{"compound": "wurtzite AlN", "space_group": "P63mc", "system": "Y on Al's site next to Zr on Al's site, charge 0, spin 1/2, about Cs symmetry, nucleus: N with 2 Al at 1.82 Å, 1 Zr at 2.14 Å and 1 Y at 2.17 Å, 2.14 Å from the atom with the most spin", "method": "PBEsol on HSE06 geometries", "a_iso(¹⁴N) [MHz]": -2.12, "¹⁴N anisotropic hyperfine constant b (A∥ = a + 2b) [MHz]": 2.17, "CQ(¹⁴N) [MHz]": -1.10, "net spin within the atom's Voronoi cell [electrons]": 0.075}